Calculated properties

Within r2SCAN+rVV10, the reaction H2 → H* + H* on clean Ru(10-10) (0.92 nm² periodic slab model) (remark: not checked against measurements; r2SCAN+rVV10's magnetism here may be an artefact) is found to have an E(adsorbed products) − E(separated reactants) of -1.25 eV.

Within r2SCAN+rVV10, the reaction Si-N + H2O → Si-OH + H-N of one molecule with one Si-N bond in amorphous SiCN:H with a hydrogen content of 21 at.% (simulation cell Si46N32C26H28) (attack on Si bonded to 1 N and 3 C, at one 1.84 Å bond chosen for a low-energy TS, the leaving N linking 3 Si with angles of 84° and 132° to that bond) (remark: this method missed its lab check on reaction energies; the glass is a bond-switching model; this glass's gap and easiest reactions may be those of defects) is found to have an E(product) − E(empty glass) − E(free molecule) of -1.74 eV.

Within rev-vdW-DF2, the reaction of adsorbed MoO2I2 with adsorbed BH2 to form adsorbed MoO2I and BH2I on Mo(321) (remark: this method puts whole depositions too far uphill) is found to have a Δ_rE for separately adsorbed species of 1.18 eV.

Within optB88-vdW//r2SCAN+rVV10, the reaction O-H* + Ru(dmpd)2 → O-Ru(dmpd)* + Hdmpd (Ru(dmpd)2 = bis(2,4-dimethylpentadienyl)ruthenium) at a full inhibitor layer of bis(dimethylamino)dimethylsilane (bound by SiMe2(NMe2)2 + H* → SiC4H12N* + C2H7N; 2.1 per nm²) on amorphous SiO2 surface bearing 4.1 OH groups per nm² (1.45 nm² periodic slab model) (remark: not checked against measurements; one patch of a glass that a learned potential made; the separated products may be too high; the slab has a lower form) is found to have a reaction energy including product desorption, relative to the separated reactants of 1.37 eV.

the transfer of N(CH3)2 from adsorbed Ta(N(CH3)2)(NH3) onto the N-terminated ε-TaN(10-11) surface to leave adsorbed Ta(NH3) was studied in optB88-vdW//rev-vdW-DF2 (remark: this method puts whole depositions too far uphill), where its Δ_rE for separately adsorbed species equals 0.09 eV.

Ir(CH2CHCH2)(CO)2(a) → Ir(CO)2(a) + CH2CHCH2(a) on the iridium (211) surface was studied in r2SCAN+rVV10//rev-vdW-DF2 (remark: this method puts whole depositions too far uphill), where its Δ_rE for separately adsorbed species equals -0.78 eV.

Within rev-vdW-DF2, the bond-breaking step that turns adsorbed SiHI3 into adsorbed SiHI2 plus iodine adatom on Ni/Si-terminated NiSi(111) (remark: not checked against measurements) is found to have a Δ_rE for separately adsorbed species of -1.64 eV.

Within r2SCAN+rVV10//rev-vdW-DF2, the reaction W(C2H5)* → W* + C2H5* on W(110) (remark: this method puts whole depositions too far uphill) is found to have a Δ_rE for separately adsorbed species of -0.37 eV.

The reaction thiophene → C4H3S* + H* (by C-H scission) on clean Cu(111) (0.88 nm² periodic slab model) was studied in optB88-vdW//r2SCAN+rVV10 (remark: not checked against measurements), where its reaction energy with the products still adsorbed and the surface annealed, referenced to the separated reactants equals -0.09 eV.

Within ωB97M-V//r2SCAN+rVV10, the reaction AcOH → OAc* + H* (by O-H scission; AcOH = acetic acid) on amorphous TiO2 surface bearing 4.1 OH groups per nm² (1.46 nm² periodic slab model) (remark: not checked against measurements; one patch of a glass that a learned potential made) is found to have an E(adsorbed products) − E(separated reactants) of -1.23 eV.

Within optB88-vdW//rev-vdW-DF2, the reaction CH2NCH* → CH2N* + CH* on Si-terminated tetragonal MoSi2(112) (remark: not checked against measurements; the surface itself rearranges) is found to have a Δ_rE for separately adsorbed species of -0.64 eV.

Within RPBE//rev-vdW-DF2, chlorine transfer from adsorbed Si2Cl6 to the Si-terminated TiSi(210) surface (b < c < a setting) to form adsorbed SiCl2SiCl3 (remark: not checked against measurements) is found to have a Δ_rE for separately adsorbed species of -1.58 eV.

the reaction AlBrI* → AlBr* + I* on Al-terminated γ-TiAl(110) was studied in r2SCAN+rVV10//rev-vdW-DF2 (remark: this method puts whole depositions too far uphill; the slab's lower magnetic state isn't used), where its Δ_rE for separately adsorbed species equals 0.19 eV.

Within r2SCAN+rVV10//rev-vdW-DF2, the reaction AlClI* → AlI* + Cl* on Al/Sc-terminated Al3Sc(111) (remark: this method puts whole depositions too far uphill) is found to have a Δ_rE for separately adsorbed species of -0.14 eV.

The reaction O-[C6H15Si]* + MoCl5 → O-MoCl4* + [C6H15Si]Cl at a full inhibitor layer of butyl(dimethylamino)dimethylsilane (bound by SiMe2(nBu)(NMe2) + H* → SiC6H15* + C2H7N; 2.7 per nm²), less one molecule per cell, on amorphous Al2O3 surface bearing 7.2 OH groups per nm² (1.11 nm² periodic slab model) was studied in r2SCAN+rVV10 (remark: not checked against measurements; one patch of a glass that a learned potential made; the reference layer relaxed to a lower form; the slab has a lower form), where its E(adsorbed products) − E(separated reactants) equals -1.44 eV and its reaction energy including product desorption, relative to the separated reactants equals -1.17 eV.

The reaction N-H* + SiH2(NEt2)2 → N-SiH2(NEt2)* + HNEt2 (SiH2(NEt2)2 = bis(diethylamino)silane) on amorphous Si3N4 with 4.3×10¹⁴ cm⁻² NH2 and 4.3×10¹⁴ cm⁻² NH (2.33 nm² periodic slab model) was studied in optB88-vdW//r2SCAN+rVV10 (remark: not checked against measurements; its edge-sharing tetrahedra may be unusually reactive; one patch of a glass that a learned potential made; the slab has a lower form), where its E(adsorbed products) − E(separated reactants) equals -1.06 eV, its reaction energy including product desorption, relative to the separated reactants equals -0.61 eV and its energy cost of desorbing the volatile by-product equals 0.44 eV.